DFT results

With DFT (r2SCAN), we obtain for AlV$_2$ [#140] (remark: doubtful) a lowest optical phonon at the zone centre (negative if imaginary) of 101.0 cm⁻¹. With PET-OMat-S (machine-learned potential), we obtain for GdSbO$_4$ [#13] a lowest optical phonon at the zone centre (negative if imaginary) of 94.35 cm⁻¹.